Calculated properties

Compound  Space group  Method  Remark  Mixing energy relative to VIr and WIr in the Cmmm structure [meV per atom]
VW3Ir4  Imm2  HSE06  doubtful: the cell and its end members may not have kept one structure  21.63